First-principles data

## SrSi2 (P6/mmm)
PBEsol results
bulk modulus K: 56 GPa
measured: SrSi2 (SrSi2 type, P4332): bulk modulus = 50.3 GPa